A Zn atom (with a share of the trapped electrons; neighbours O at 1.98, 2.06 and 2.15 Å; nearest metal Zn at 2.44 Å; 1.75 Å from the defect) at an O vacancy holding one H (charge -1; as H on metal; the missing O was bonded to 4 Zn; nearest metals Zn at 1.3 Å, Zn at 1.7 Å, Zn at 1.7 Å, Zn at 2.8 Å and In at 3.3 Å) in amorphous InZnO_x (In/Zn = 1/3) was studied in r²SCAN (remark: such values missed their lab check; a learned potential made the glass; it may ionize in a larger cell; metals trap two of the electrons, and in HSE06 such forms are almost never as stable as charge +1; includes a lasting rearrangement of the glass), where its C_Q(⁶⁷Zn) equals -21.5 MHz and its ηQ equals 0.40.